First-principles data

formula	space group	system	theory	remark	result
Ru2CoNi	P2/m, no. 10	-	AM05	-	electronic density of states near the Fermi level (within about 0.2 eV) 1.610 states/eV per atom; ⟨vF⟩ 2.307 10⁵ m/s; spin polarization near EF -20.36 %; maximum spin magnetic moment on a single atom 1.771 μB
IrNiSi2	Pmn2_1, no. 31	+2.25% shear strain between [100] and [001]	DFT (PBEsol)	-	electronic density of states near the Fermi level (within about 0.2 eV) 0.175 states/eV per atom; strain-induced change in total energy 2.467 meV/atom; shear stress 2.667 GPa
La2CoCuSb4	P-4m2	+1.5% biaxial strain in the (001) plane	DFT-LDA	-	electronic density of states near the Fermi level (within about 0.2 eV) 0.733 states/eV per atom; spin polarization near EF -18.18 %
NbMo5	Cmmm, no. 65	+2% biaxial strain in the (001) plane	DFT (PBEsol)	-	electronic density of states near the Fermi level (within about 0.2 eV) 0.542 states/eV per atom; strain-induced change in total energy 15.00 meV/atom; mean in-plane stress σ∥ (positive = tensile) 7.599 GPa
Sr3Mg3N4	P2/m, no. 10	on the lattice of Ca3Mg3N4	DFT (PBE)	doubtful	electronic density of states near the Fermi level (within about 0.2 eV) 0.020 states/eV per atom
HfTe2	P-3m1	at 2 GPa	LDA (VWN)	-	electronic density of states near the Fermi level (within about 0.2 eV) 0.322 states/eV per atom; ⟨vF⟩ 5.790 10⁵ m/s
B2 CdAg	-	-	r2SCAN meta-GGA	-	electronic density of states near the Fermi level (within about 0.2 eV) 0.245 states/eV per atom; ⟨vF⟩ 15.11 10⁵ m/s; isotropic shear modulus μ (Hill approximation) 20.89 GPa; Young's modulus (Voigt–Reuss–Hill average) 58.15 GPa; elastic stiffness coefficient c11 94.16 GPa; elastic stiffness coefficient c12 86.92 GPa
FeCoAu	Pmm2, no. 25	-	r2SCAN meta-GGA	-	electronic density of states near the Fermi level (within about 0.2 eV) 0.666 states/eV per atom; spin polarization near EF -59.87 %; maximum spin magnetic moment on a single atom 3.079 μB